DFT results

N<sub>2</sub>H<sub>4</sub> on Ru(10-15) with 1.2 chd nm⁻² preadsorbed, 1.69 nm² cell, chd: 1,3-cyclohexadiene
functional: rev-vdW-DF2
remark: this method missed its lab check on clean surfaces; the clean surface's cell may differ in width
weakening of adsorption relative to the clean surface (positive if weaker): 0.43 eV

Si<sub>2</sub>H<sub>6</sub> on Ni/Si-terminated NiSi(111) + 1.9 Me-amd/nm² precoverage, 1.54 nm² cell, Me-amd: N,N'-dimethylacetamidinate
functional: r²SCAN+rVV10//rev-vdW-DF2
remark: the same calculation in rev-vdW-DF2 missed its lab check on clean surfaces; an adsorbed state may be short-lived; the search may have missed a lower arrangement of the layer; the clean surface's cell may differ in width; it binds differently on the clean surface
weakening of adsorption relative to the clean surface (positive if weaker): 0.08 eV

atomic N on Cp-precovered Mo(110) (2.3 Cp/nm²), simulation cell of 1.75 nm² in the surface plane
functional: rev-vdW-DF2
remark: this method missed its lab check on clean surfaces; the clean surface's cell may differ in width
weakening of adsorption relative to the clean surface (positive if weaker): -0.14 eV

Zn(C<sub>2</sub>H<sub>5</sub>)<sub>2</sub> adsorbed on an Ir(111) slab already carrying 2.5 Me-amd per nm², 1.61 nm² cell, Me-amd: N,N'-dimethylacetamidinate
functional: r²SCAN+rVV10//rev-vdW-DF2
remark: the same calculation in rev-vdW-DF2 missed its lab check on clean surfaces; an adsorbed state may be short-lived; it may split as it lands; the clean surface's cell may differ in width
weakening of adsorption relative to the clean surface (positive if weaker): 0.97 eV